DFT results

transition-state theory on HSE06-D3(BJ)//r2SCAN+rVV10 gives H2 adsorbed on OH-terminated amorphous Ta2O5 (4.7 groups/nm²) after MoCl5 chemisorption to give MoCl4* and Cl* (optimized product with one O lost from the surface to Mo) (supercell area of 1.27 nm²) (remark: not checked against measurements; one patch of a glass that a learned potential made; the precursor's own reaction is doubtful; the reference surface relaxed to a lower form; the slab has a lower form) a Arrhenius activation energy of molecular desorption (250 °C) of 0.05 eV, a log10 of the rate constant of molecular desorption in s⁻¹ (150 °C) of 12.1, a log10 of the rate constant of molecular desorption in s⁻¹ (250 °C) of 12.2, a log10 of the rate constant of molecular desorption in s⁻¹ (350 °C) of 12.2 and a log10 of the rate constant of molecular desorption in s⁻¹ (450 °C) of 12.3.

transition-state theory on rev-vdW-DF2//r2SCAN+rVV10 gives tetrakis(tert-butoxo)hafnium adsorbed on a full inhibitor layer of butanal (bound by butanal → C4H7O* + ½ H2; 3.8 per nm²), less one molecule per cell, on bare Ru(0001) (1.57 nm² cell) (remark: not checked against measurements; the inhibitors move aside, over an unknown barrier; with estimated vibrations) a Arrhenius activation energy of molecular desorption (250 °C) of 0.89 eV, a log10 of the rate constant of molecular desorption in s⁻¹ (150 °C) of 10.3 and a log10 of the rate constant of molecular desorption in s⁻¹ (250 °C) of 12.3.

transition-state theory on r2SCAN+rVV10 predicts that bis(ethylcyclopentadienyl)ruthenium adsorbed on a full inhibitor layer of acetic acid (bound by AcOH → C2H3O* + O* + ½ H2; 3.9 per nm²), less one molecule per cell, on clean Mo(110) (supercell area of 1.54 nm²) (remark: not checked against measurements; with estimated vibrations) has a Arrhenius activation energy of molecular desorption (250 °C) of 1.09 eV, a log10 of the prefactor of molecular desorption in s⁻¹ (250 °C) of 18.2, a log10 of the rate constant of molecular desorption in s⁻¹ (150 °C) of 5.2, a log10 of the rate constant of molecular desorption in s⁻¹ (250 °C) of 7.8 and a log10 of the rate constant of molecular desorption in s⁻¹ (350 °C) of 9.4.

transition-state theory on rev-vdW-DF2//r2SCAN+rVV10 predicts that (cyclopentadienyl)tris(dimethylamido)hafnium adsorbed on a full inhibitor layer of 1,2,4-triazole (bound by triazole → C2H3N3*; 2.7 per nm²), less one molecule per cell, on clean W(110) (supercell area of 1.48 nm²) (remark: not checked against measurements; with estimated vibrations) has a Arrhenius activation energy of molecular desorption (250 °C) of 2.21 eV, a log10 of the rate constant of molecular desorption in s⁻¹ (150 °C) of -2.3, a log10 of the rate constant of molecular desorption in s⁻¹ (250 °C) of 2.7 and a log10 of the rate constant of molecular desorption in s⁻¹ (350 °C) of 6.1.

transition-state theory on optB88-vdW//r2SCAN+rVV10 gives tetrakis(dimethylamido)hafnium adsorbed on a full inhibitor layer of acetylacetone (enol) (bound by Hacac → C5H7O2* + H*; 2.6 per nm²), less one molecule per cell, on clean (001) surface of C54-TiSi2 (supercell area of 1.57 nm²) (remark: not checked against measurements; the slab has a lower form; with estimated vibrations) a Arrhenius activation energy of molecular desorption (250 °C) of 2.37 eV, a log10 of the rate constant of molecular desorption in s⁻¹ (150 °C) of -4.2, a log10 of the rate constant of molecular desorption in s⁻¹ (250 °C) of 1.3 and a log10 of the rate constant of molecular desorption in s⁻¹ (350 °C) of 4.9.

transition-state theory on rev-vdW-DF2//r2SCAN+rVV10 predicts that MoO2Cl2 adsorbed on amorphous TiO2 with 4.1 OH per nm² (1.46 nm² cell) (remark: not checked against measurements; one patch of a glass that a learned potential made) has a Arrhenius activation energy of molecular desorption (250 °C) of 0.95 eV, a log10 of the rate constant of molecular desorption in s⁻¹ (150 °C) of 7.1, a log10 of the rate constant of molecular desorption in s⁻¹ (250 °C) of 9.3, a log10 of the rate constant of molecular desorption in s⁻¹ (350 °C) of 10.8 and a log10 of the rate constant of molecular desorption in s⁻¹ (450 °C) of 11.8.

transition-state theory on HSE06-D3(BJ)//r2SCAN+rVV10 gives methanethiol adsorbed on methylated a-SiO2 representing SiOCH, with surface densities of 2.8 nm⁻² for Si-CH3 and 1.4 nm⁻² for OH (supercell area of 1.45 nm²) (remark: not checked against measurements; one patch of a glass that a learned potential made; the slab may have a lower form) a Arrhenius activation energy of molecular desorption (250 °C) of 0.52 eV, a log10 of the rate constant of molecular desorption in s⁻¹ (150 °C) of 9.4, a log10 of the rate constant of molecular desorption in s⁻¹ (250 °C) of 10.6, a log10 of the rate constant of molecular desorption in s⁻¹ (350 °C) of 11.4 and a log10 of the rate constant of molecular desorption in s⁻¹ (450 °C) of 11.9.

transition-state theory on r2SCAN+rVV10 predicts that RuO4 adsorbed on a full inhibitor layer of HCOOH (bound by HCOOH + NH2* → CHO2* + NH3; 4.3 per nm²) on a-Si3N4 with an areal density of 4.3 per nm² for NH2 and 4.3 per nm² for NH (supercell area of 1.16 nm²) (remark: not checked against measurements; one patch of a glass that a learned potential made; the slab has a lower form; with estimated vibrations) has a Arrhenius activation energy of molecular desorption (250 °C) of 0.42 eV, a log10 of the prefactor of molecular desorption in s⁻¹ (250 °C) of 15.4, a log10 of the rate constant of molecular desorption in s⁻¹ (150 °C) of 10.4, a log10 of the rate constant of molecular desorption in s⁻¹ (250 °C) of 11.4 and a log10 of the rate constant of molecular desorption in s⁻¹ (350 °C) of 12.0.

transition-state theory on ωB97M-V//r2SCAN+rVV10 predicts that HfCl4 adsorbed on a full inhibitor layer of 3-hexyne (bound by hexyne + H* → C6H11*; 2.5 per nm²), less one molecule per cell, on amorphous HfO2 with 6.7 OH per nm² (1.19 nm² cell) (remark: not checked against measurements; one patch of a glass that a learned potential made; with estimated vibrations) has a Arrhenius activation energy of molecular desorption (250 °C) of 2.09 eV, a log10 of the rate constant of molecular desorption in s⁻¹ (150 °C) of -7.2, a log10 of the rate constant of molecular desorption in s⁻¹ (250 °C) of -2.4 and a log10 of the rate constant of molecular desorption in s⁻¹ (350 °C) of 0.8.

transition-state theory on rev-vdW-DF2//r2SCAN+rVV10 gives MoCl5 adsorbed on pristine (100) surface of TiC (supercell area of 1.21 nm²) (remark: not checked against measurements) a Arrhenius activation energy of molecular desorption (250 °C) of 3.90 eV, a log10 of the rate constant of molecular desorption in s⁻¹ (150 °C) of -27.1, a log10 of the rate constant of molecular desorption in s⁻¹ (250 °C) of -18.2, a log10 of the rate constant of molecular desorption in s⁻¹ (350 °C) of -12.2 and a log10 of the rate constant of molecular desorption in s⁻¹ (450 °C) of -7.8.

transition-state theory on HSE06-D3(BJ)//r2SCAN+rVV10 predicts that Si2H6 adsorbed on bare Si(100) in the p(2×2) buckled-dimer reconstruction (supercell area of 1.18 nm²) (remark: not checked against measurements) has a Arrhenius activation energy of molecular desorption (250 °C) of 0.75 eV, a log10 of the rate constant of molecular desorption in s⁻¹ (150 °C) of 6.9, a log10 of the rate constant of molecular desorption in s⁻¹ (250 °C) of 8.6, a log10 of the rate constant of molecular desorption in s⁻¹ (350 °C) of 9.7 and a log10 of the rate constant of molecular desorption in s⁻¹ (450 °C) of 10.5.

transition-state theory on optB88-vdW//r2SCAN+rVV10 predicts that acetylacetone (enol) adsorbed on Cu2O(100) surface bearing 5.6 bridging OH groups per nm², representing the native oxide of copper (supercell area of 1.43 nm²) (remark: not checked against measurements) has a Arrhenius activation energy of molecular desorption (250 °C) of 0.82 eV, a log10 of the rate constant of molecular desorption in s⁻¹ (150 °C) of 8.0, a log10 of the rate constant of molecular desorption in s⁻¹ (250 °C) of 9.9, a log10 of the rate constant of molecular desorption in s⁻¹ (350 °C) of 11.1 and a log10 of the rate constant of molecular desorption in s⁻¹ (450 °C) of 12.0.

transition-state theory on r2SCAN+rVV10 predicts that CF3C2H4SH adsorbed on clean Cu(111) (supercell area of 0.88 nm²) has a Arrhenius activation energy of molecular desorption (250 °C) of 0.88 eV, a log10 of the prefactor of molecular desorption in s⁻¹ (250 °C) of 17.5, a log10 of the rate constant of molecular desorption in s⁻¹ (150 °C) of 7.0, a log10 of the rate constant of molecular desorption in s⁻¹ (250 °C) of 9.0, a log10 of the rate constant of molecular desorption in s⁻¹ (350 °C) of 10.4 and a log10 of the rate constant of molecular desorption in s⁻¹ (450 °C) of 11.3.

transition-state theory on r2SCAN+rVV10 predicts that C6H6 adsorbed on bare TiN(100) (1.16 nm² cell) (remark: not checked against measurements) has a Arrhenius activation energy of molecular desorption (250 °C) of 0.69 eV, a log10 of the prefactor of molecular desorption in s⁻¹ (250 °C) of 15.3, a log10 of the rate constant of molecular desorption in s⁻¹ (150 °C) of 7.1, a log10 of the rate constant of molecular desorption in s⁻¹ (250 °C) of 8.7, a log10 of the rate constant of molecular desorption in s⁻¹ (350 °C) of 9.7 and a log10 of the rate constant of molecular desorption in s⁻¹ (450 °C) of 10.4.

transition-state theory on r2SCAN+rVV10 gives HfCl4 adsorbed on pristine (110) surface of NiAl (supercell area of 0.92 nm²) (remark: not checked against measurements) a Arrhenius activation energy of molecular desorption (250 °C) of 1.45 eV, a log10 of the prefactor of molecular desorption in s⁻¹ (250 °C) of 16.8, a log10 of the rate constant of molecular desorption in s⁻¹ (150 °C) of -0.5, a log10 of the rate constant of molecular desorption in s⁻¹ (250 °C) of 2.9, a log10 of the rate constant of molecular desorption in s⁻¹ (350 °C) of 5.1 and a log10 of the rate constant of molecular desorption in s⁻¹ (450 °C) of 6.7.

transition-state theory on r2SCAN+rVV10 gives Ge2H6 adsorbed on a-Si2N2O (NH2: 1.7 nm⁻², OH: 3.4 nm⁻², NH: 3.4 nm⁻²) (supercell area of 1.18 nm²) (remark: not checked against measurements; one patch of a glass that a learned potential made; the slab has a lower form) a Arrhenius activation energy of molecular desorption (250 °C) of 0.36 eV, a log10 of the prefactor of molecular desorption in s⁻¹ (250 °C) of 15.9, a log10 of the rate constant of molecular desorption in s⁻¹ (150 °C) of 11.6, a log10 of the rate constant of molecular desorption in s⁻¹ (250 °C) of 12.4 and a log10 of the rate constant of molecular desorption in s⁻¹ (350 °C) of 13.0.